| crystal | symmetry | method | remark | result | observed |
|---|---|---|---|---|---|
| film of cubic calcium oxide (100) on cubic scandium oxide (100) | - | r2SCAN+rVV10 | - | work per unit area to separate the interface into two free surfaces 1.36 J/m2; shortest nearest-neighbor distance across the interface 1.98 Å; interfacial dipole energy -0.116 eV | - |
| orthorhombic germanium selenide (001) with a rock-salt neodymium monosulfide (100) overlayer | - | r2SCAN+rVV10 with HSE06 band edges | this method failed a lab check: a barrier's change between two metals on one substrate; 4f levels left out | electron barrier height 0.715 eV; hole barrier height 0.616 eV | - |
| film of fcc silver(111) on hexagonal zinc sulfide (0001)A [4H polytype] | - | r2SCAN+rVV10 | this method failed a lab check: work of separation | work per unit area to separate the interface into two free surfaces 0.895 J/m2 | - |
| tetragonal PrSF(001)/cubic barium stannate (100) heterojunction | - | r2SCAN+rVV10 with HSE06 band edges | 4f levels left out | E_v(PrSF) - E_v(BaSnO3) 0.692 eV; E_c(PrSF) - E_c(BaSnO3) 0.184 eV | - |
| tetragonal CrSi2 | I4/mmm | r²SCAN | - | density ρ 5.16 g cm⁻³; formation energy with respect to competing phases -123 meV/atom; atomization energy per atom 4.54 eV per atom; N(E_F) 0.05 per eV per atom | CrSi2 (C40, P6222): density 4910 kg/m³, or 4.91 g/cm³ |
| P63/mmc PtSb(10-11) on Pnnm CaCl2(100) | - | r2SCAN+rVV10 | this method failed a lab check: work of separation | work per unit area to separate the interface into two free surfaces 0.462 J/m2 | - |
| film of orthorhombic PdP2O6(010) on cubic barium zirconate (100) | - | r2SCAN+rVV10 | - | shortest nearest-neighbor distance across the interface 2.24 Å | - |
| film of WC-type zirconium monotelluride (10-10) on tetragonal magnesium silicon arsenide (101) | - | r2SCAN+rVV10 | - | shortest nearest-neighbor distance across the interface 2.78 Å; interfacial dipole energy 0.00747 eV | - |
| film of hexagonal molybdenum monocarbide (10-10) on tetragonal zirconium trialuminide (001) | - | r2SCAN+rVV10 | - | work per unit area to separate the interface into two free surfaces 4.62 J/m2; shortest nearest-neighbor distance across the interface 2.15 Å; Φ(MoC) − Φ(ZrAl3) 1.28 eV | - |
| rhombohedral MgZrO3 (0001) surface | R-3 | r²SCAN | - | surface energy per unit area 1.06 J/m2 | - |
| film of chalcopyrite magnesium germanium arsenide (100) on monoclinic V2Se9(110) | - | r2SCAN+rVV10 | - | work per unit area to separate the interface into two free surfaces 0.748 J/m2; shortest nearest-neighbor distance across the interface 2.40 Å; interfacial dipole energy -0.269 eV | - |
| hexagonal beryllium oxide (10-10)/orthorhombic BaCu2Se2(100) heterojunction | - | r2SCAN+rVV10 with HSE06 band edges | - | E_v(BeO) - E_v(BaCu2Se2) -4.24 eV; E_c(BeO) - E_c(BaCu2Se2) 3.67 eV | - |
| Gd3Si5 on SiGe(110) | - | r²SCAN | - | interface energy 0.723 J/m2 | - |
| C2/m NbSb2(001) on Amm2 BaTiO3(100) | - | r2SCAN+rVV10 | - | shortest nearest-neighbor distance across the interface 2.02 Å; interfacial dipole energy -0.355 eV | - |
| film of monoclinic Co2Al9(001) on cuprite cuprous oxide (110), lattice match 3 | - | r2SCAN+rVV10 | - | shortest nearest-neighbor distance across the interface 1.77 Å | - |
| film of body-centered tetragonal indium(101) on cubic LaMg(111), lattice match 3 | - | r2SCAN+rVV10 | - | work per unit area to separate the interface into two free surfaces 1.91 J/m2; shortest nearest-neighbor distance across the interface 3.02 Å; Φ(In) − Φ(LaMg) 1.49 eV | - |
| film of C40 niobium digermanide (0001) on antifluorite lithium oxide (111) | - | r2SCAN+rVV10 | - | shortest nearest-neighbor distance across the interface 1.90 Å; interfacial dipole energy 2.36 eV | - |
| Pm-3n Mo3Si(100) on P-6m2 WC(11-20) | - | r2SCAN+rVV10 | - | work per unit area to separate the interface into two free surfaces 5.74 J/m2; shortest nearest-neighbor distance across the interface 1.98 Å; Φ(Mo3Si) − Φ(WC) -0.680 eV | - |
| film of orthorhombic iridium monosilicide (101) on monoclinic Ba3P14(011) | - | r2SCAN+rVV10 | - | shortest nearest-neighbor distance across the interface 2.27 Å; interfacial dipole energy 1.00 eV | - |
| film of cubic YPd3(110) on cubic boron phosphide (110) | - | r2SCAN+rVV10 | - | shortest nearest-neighbor distance across the interface 2.18 Å; interfacial dipole energy -1.00 eV | - |
| zinc metatitanate (10−14) (ilmenite type)/rhodium(001) interface | - | r2SCAN+rVV10 with HSE06 band edges | - | electron barrier height 1.90 eV | - |
| film of hexagonal PtSn(10-10) on fcc palladium(100) | - | r2SCAN+rVV10 | - | work per unit area to separate the interface into two free surfaces 3.01 J/m2; shortest nearest-neighbor distance across the interface 2.54 Å; Φ(PtSn) − Φ(Pd) -0.648 eV | - |
| P21/c As2Se3(010) on Pna21 BiInO3(010) | - | r2SCAN+rVV10 with HSE06 band edges | - | E_v(As2Se3) - E_v(BiInO3) 1.12 eV; E_c(As2Se3) - E_c(BiInO3) -0.750 eV | - |
| ZnCdSe (Zn fraction 0.3125)/Hg0.4375Cd0.3125Mg0.25Se interface, strained to Zn0.25Cd0.75Se (001) | - | HSE06 + spin-orbit coupling | - | E_c(Hg0.4375Cd0.3125Mg0.25Se) - E_c(Zn0.3125Cd0.6875Se) -0.421 eV; E_v(Zn0.3125Cd0.6875Se) - E_v(Hg0.4375Cd0.3125Mg0.25Se) -0.0964 eV; calculated band gap E_g of Zn0.3125Cd0.6875Se 1.56 eV; calculated band gap E_g of Hg0.4375Cd0.3125Mg0.25Se 1.04 eV | - |
| film of tetragonal tantalum phosphide (101) on rhombohedral aluminum carbide (0001) | - | r2SCAN+rVV10 | - | shortest nearest-neighbor distance across the interface 2.42 Å; interfacial dipole energy 1.31 eV | - |
| ML molybdenum diselenide/rhodium(110) interface | - | r2SCAN+rVV10 with HSE06 band edges | this method failed a lab check: a barrier's change between two contacts, against spectra | electron barrier height 0.863 eV; hole barrier height 0.942 eV | - |
| film of rhombohedral diyttrium carbide (10-14) on tetragonal bismuth oxyiodide (001) | - | r2SCAN+rVV10 | - | shortest nearest-neighbor distance across the interface 3.08 Å; interfacial dipole energy -1.69 eV | - |
| film of C15 LuIr2(111) on orthorhombic Ba5Sb4(201) | - | r2SCAN+rVV10 | - | shortest nearest-neighbor distance across the interface 2.59 Å; interfacial dipole energy 2.85 eV | - |
| film of cubic yttrium dititanate (110) on monoclinic copper germanium sulfide (010) | - | r2SCAN+rVV10 | - | work per unit area to separate the interface into two free surfaces 0.892 J/m2; shortest nearest-neighbor distance across the interface 1.79 Å; interfacial dipole energy -1.06 eV | - |
| film of cubic ruthenium aluminide (111) on cubic rubidium hexachloroplumbate (111) | - | r2SCAN+rVV10 | this method failed a lab check: work of separation | work per unit area to separate the interface into two free surfaces 2.10 J/m2 | - |
| film of tetragonal tungsten disilicide (001) on tetragonal digallium pentatelluride (101), lattice match 3 | - | r2SCAN+rVV10 | this method failed a lab check: work of separation | work per unit area to separate the interface into two free surfaces 1.09 J/m2 | - |
| tetragonal strontium orthotitanate (001) with a fcc copper(100) overlayer | - | r2SCAN+rVV10 with HSE06 band edges | this method failed a lab check: a barrier's change between two metals on one substrate | electron barrier height 0.798 eV; hole barrier height 2.74 eV | - |